First-principles data

formula & space group & case & method & result \\
\hline
PtSnS$_4$ & R$\bar{3}$m, #166 & temperature: 300 & r2SCAN+rVV10 & c-axis phonon thermal conductivity κ$_{ph}$ at T = 300 K (Boltzmann transport equation, r²SCAN meta-GGA) 1.70 W m-1 K-1 \\
Ag$_6$Sn & R$\bar{3}$m, #166 & - & r2SCAN & volumetric mass density 9.97 g/cm³; E$_{compound}$ − E$_{competing}$ phases 37 meV per atom; energy of cohesion 2.89 eV per atom; total DOS at the Fermi energy 0.25 per eV per atom \\
Ti$_6$Os$_5$Zn & P4/mmm, #123 & - & a learned potential, on a structure that the potential relaxed and DFT didn't & mean atomic volume of the structure optimised with a machine-learned potential and not with DFT 14.66 Å³/atom; formation energy from a machine-learning potential on its own relaxed structure without DFT relaxation -0.620 eV per atom; MLIP energy above competing phases (MLIP-relaxed structure, no DFT relaxation) 3 meV per atom \\
FeCo$_3$Si$_8$ & Pm$\bar{3}$m, #221 & - & r2SCAN & cell volume per atom 12.6 Å³/atom \\
Ba$_2$Hf$_2$Ge$_3$O$_{12}$ & P2$_1$2$_1$2$_1$, #19 & - & HSE06 & calculated electronic band gap 5.88 eV \\
Na$_2$BiSbS$_4$ & P$\bar{1}$, #2 & - & r2SCAN & E$_f$ -0.81 eV per atom \\
Hg$_2$PI & I$\bar{4}$2d, #122 & - & PBEsol & bulk modulus B 36 GPa \\
YS2 & P4/nmm & (001) surface & r2SCAN+rVV10 & specific surface energy 0.73 J m⁻² \\